Computed values

Within r2SCAN meta-GGA, VPd9Ga2 [P4/mmm] is found to have a bulk modulus B0 of 176 GPa.

Li2Ca4Si4O13 [P-1] was studied in r2SCAN meta-GGA, where its formation energy from the elements equals -3.15 eV atom⁻¹.